DFT results

1. B20 RhSi (P213): r2SCAN meta-GGA bulk modulus 246 GPa
2. orthorhombic GaMnB (Cmcm): r2SCAN meta-GGA bulk modulus 118 GPa
3. monoclinic CrSiTeO7 (P21/c): r²SCAN+rVV10 volume 10.4 Å³ per atom
4. monoclinic PdCu2O3 (C2/c): r²SCAN+U bulk modulus 170 GPa
5. rhombohedral Ge3S5 (R-3m): r²SCAN+rVV10 density 4.03 g/cm³, energy above competing phases 235 meV/atom, cohesive energy 3.58 eV/atom, states at Fermi level 0.23 per eV per atom
6. hexagonal Te2Se (P63mc): HSE06 hybrid DFT theoretical least direct gap 0.85 eV
7. tetragonal InGe2As (100) surface (I-42d): r2SCAN meta-GGA work function 4.36 eV
8. berlinite-type BPO4: r2SCAN meta-GGA formation energy -2.45 eV per atom
9. hexagonal GaCr4GeC2 (P63/mmc): r2SCAN meta-GGA volume 12.0 Å³ per atom
10. tetragonal Nb2Si2SbTe (P4mm): r2SCAN meta-GGA shear modulus 74 GPa, Young's modulus 184 GPa
11. triclinic BaCsSi2NH6F22 (P1): HSE06 hybrid DFT theoretical band gap 6.89 eV
12. orthorhombic CdAs (Pbca): r2SCAN meta-GGA theoretical least direct gap 0.60 eV